{"compound": "Ca8NiCu2", "space_group": "C2/m", "method": "r2SCAN+rVV10", "mean Bader charge on nickel atoms [e]": -2.76, "mean Bader charge on copper atoms [e]": -1.91}
{"compound": "orthorhombic AlCu5Y6", "space_group": "Cmmm", "method": "r2SCAN", "interband imaginary permittivity ε″ at 3 eV": 8.5, "interband imaginary permittivity ε″ at 5 eV": 7.9}
{"compound": "tetragonal HgNaPS4", "space_group": "I-4", "method": "r2SCAN+rVV10", "ΔHf [eV/atom]": -0.53}
{"compound": "tetragonal Ga4Pt4Ba", "space_group": "P42/nmc", "method": "r2SCAN", "hyperbolic bandwidth [eV]": 0.00, "mean ε2 over 800–2500 nm (interband only, no Drude term)": 50}
{"compound": "tetragonal NiCoYP2", "space_group": "I-4m2", "method": "r2SCAN", "bare plasma frequency ωpl [eV]": 2.32, "root-mean-square Fermi velocity [×10⁵ m/s]": 2.84, "ρλ [×10⁻¹⁶ Ω m²]": 32.3, "ωp,min [eV]": 2.19, "ħω_p (max) [eV]": 2.56, "ρλ along the most favorable axis [×10⁻¹⁶ Ω m²]": 31.6}
{"compound": "Ba12Ga3O4", "space_group": "Im-3", "method": "r2SCAN+rVV10", "small-sphere absorption in water over the 400–700 nm range [μm²/μm³]": 30, "small-sphere absorption in water over the 700–1350 nm range [μm²/μm³]": 9.9}
{"compound": "monoclinic AuAgBa4", "space_group": "C2/c", "method": "r2SCAN+rVV10", "electric field gradient Vzz at Ag [×10²¹ V/m²]": -0.68, "Ag-site field-gradient asymmetry parameter": 0.49}
{"compound": "orthorhombic Zr3Sc", "space_group": "Imm2", "method": "r2SCAN", "bare plasma frequency ωpl [eV]": 2.89, "root-mean-square Fermi velocity [×10⁵ m/s]": 3.17, "ρλ [×10⁻¹⁶ Ω m²]": 20.8, "ωp,min [eV]": 2.12, "ħω_p (max) [eV]": 3.43, "ρλ along the most favorable axis [×10⁻¹⁶ Ω m²]": 15.1}